Computed values

## wurtzite ZnO [P63mc], Cl on O's site next to Si on Zn's site
DFT-HSE06 results
pair binding energy (Cl<sub>O</sub><sup>+1</sup> + Si<sub>Zn</sub><sup>+2</sup> → (Cl<sub>O</sub>–Si<sub>Zn</sub>)<sup>+3</sup>, > 0 is attractive): -1.40 eV